Calculated properties

We ran r²SCAN+rVV10 with HSE06 band edges on RbSmO2(0001) (R-3m) on top of TaBO4(100) (I41/amd) (remark: 4f levels left out) and found that its valence band offset ΔEv (positive if lower in TaBO4) is 4.02 eV and its conduction band offset ΔEc (positive if lower in TaBO4) is 3.61 eV.
We ran HSE06 with spin-orbit coupling where it matters, at 300 K on orthorhombic SrGeSe2 (Pmc21) and found that its m*_DOS,e (HSE06) is 0.36 mₑ.
We ran r²SCAN+rVV10 on Cmcm Pd3Te2(110) on P63/mmc MoS2(0001) and found that its closest atomic contact across the interface is 2.46 Å and its interfacial dipole shift is 0.154 eV.
We ran r²SCAN+rVV10 on the Al(111) (Fm-3m)/Si2N2O(100) (Cmc21) interface and found that its closest atomic contact across the interface is 1.90 Å.
When the CoPt(101) (P4/mmm)/La2Si2O7(001) (P21/c) contact is calculated with r²SCAN+rVV10 with HSE06 band edges (remark: this method failed a lab check: a barrier's change between two metals on one substrate), the electron injection barrier is 3.11 eV and the hole injection barrier is 3.84 eV.
We ran r²SCAN+rVV10 on the Nb2AlC(0001) (P63/mmc)/YScO3(110) (Pnma) interface and found that its closest atomic contact across the interface is 1.79 Å and its interfacial dipole shift is 1.94 eV.
We ran r²SCAN+rVV10 with HSE06 band edges on WSe2 monolayer/V(100) (remark: the sheet didn't stay whole; this method failed a lab check: a barrier's change between two contacts, against spectra) and found that its electron injection barrier is 0.754 eV and its hole injection barrier is 0.995 eV.
When the Mo(110) (Im-3m)/Lu2Si2O7(010) (C2/m) interface, lattice match 2 is calculated with r²SCAN+rVV10, the closest atomic contact across the interface is 2.25 Å and the interfacial dipole shift is 2.49 eV.